Computed values

NH3 adsorbed on bare α-quartz SiO2(0001), closed by siloxane bridges, coverage 0.70 per nm², intact by r2SCAN+rVV10 => deformation energy of the surface 0.09 eV, deformation energy of the adsorbate 0.00 eV, interaction energy of the deformed adsorbate and surface -0.29 eV, nonlocal dispersion term of the adsorption energy -0.09 eV, zero-point energy change on adsorption 0.05 eV, highest harmonic wavenumber of the adsorbate 3590 cm-1
O3 adsorbed on TiN(111), with a full layer of O in the places of the next N, and H on one O in three, coverage 1.08 per nm², intact by r2SCAN+rVV10 (remark: an idealized termination; at best metastable, as a reacted form is lower in r2SCAN+rVV10; a bond of the surface opens) => deformation energy of the surface 3.57 eV, deformation energy of the adsorbate 1.59 eV, interaction energy of the deformed adsorbate and surface -8.93 eV, nonlocal dispersion term of the adsorption energy -0.05 eV, zero-point energy change on adsorption 0.04 eV, highest harmonic wavenumber of the adsorbate 918 cm-1
SiCl2 on clean monoclinic HfO2(-111), coverage 0.76 × 10¹⁴ cm⁻², molecular state by r2SCAN+rVV10 (remark: a bond of the surface opens) => deformation energy of the surface 6.90 eV, deformation energy of the adsorbate 0.06 eV, interaction energy of the deformed adsorbate and surface -8.32 eV, nonlocal dispersion term of the adsorption energy -0.31 eV, zero-point energy change on adsorption 0.10 eV, highest harmonic wavenumber of the adsorbate 1029 cm-1
AlEt3 adsorbed on bare Ni(111), coverage 1.20 per nm², intact by r2SCAN+rVV10 (remark: at best metastable, as a reacted form is lower in r2SCAN+rVV10) => deformation energy of the surface 0.28 eV, deformation energy of the adsorbate 2.66 eV, interaction energy of the deformed adsorbate and surface -5.11 eV, nonlocal dispersion term of the adsorption energy -0.84 eV
NH3 adsorbed at the fluorinated (0001) face of α-Al2O3, 15.3 bridging F per square nanometre, coverage 0.73 × 10¹⁴ cm⁻², molecular state by r2SCAN+rVV10 => deformation energy of the surface 0.06 eV, deformation energy of the adsorbate 0.00 eV, interaction energy of the deformed adsorbate and surface -0.25 eV, nonlocal dispersion term of the adsorption energy -0.09 eV, zero-point energy change on adsorption 0.04 eV, highest harmonic wavenumber of the adsorbate 3589 cm-1
β-phase Si3N4(0001) with 6.0 NH2 and 6.0 NH per square nanometre and SiH3 adsorbed on it, coverage 0.67 × 10¹⁴ cm⁻², molecular state by r2SCAN+rVV10 => deformation energy of the surface 0.01 eV, deformation energy of the adsorbate 0.00 eV, interaction energy of the deformed adsorbate and surface -0.25 eV, nonlocal dispersion term of the adsorption energy -0.15 eV, zero-point energy change on adsorption 0.05 eV, highest harmonic wavenumber of the adsorbate 2252 cm-1
Hf(NMe2)4 adsorbed on bare Si0.5Ge0.5(100), with buckled dimers (p(2×2)), coverage 0.82 × 10¹⁴ cm⁻², molecular state by r2SCAN+rVV10 (remark: one random arrangement of the alloy; a bond of the surface opens) => deformation energy of the surface 0.84 eV, deformation energy of the adsorbate 2.90 eV, interaction energy of the deformed adsorbate and surface -7.86 eV, nonlocal dispersion term of the adsorption energy -0.89 eV
Cl2 on 1 ML H-capped Si(110) (one H atop each top Si), coverage 0.80 × 10¹⁴ cm⁻², molecular state by r2SCAN+rVV10 (remark: at best metastable, as a reacted form is lower in r2SCAN+rVV10) => deformation energy of the surface 0.01 eV, deformation energy of the adsorbate 0.01 eV, interaction energy of the deformed adsorbate and surface -0.24 eV, nonlocal dispersion term of the adsorption energy -0.11 eV, zero-point energy change on adsorption 0.01 eV, highest harmonic wavenumber of the adsorbate 472 cm-1